Computed values

When CdMnTe2 (space group C2/m) is calculated with DFT (PBE), the average of the 6 shortest interatomic distances from the Cd site is 3.077 Å.
We ran DFT (PBEsol) on thortveitite-type Cd2As2O7 and found that its average of the 6 shortest interatomic distances from the Cd site is 2.286 Å.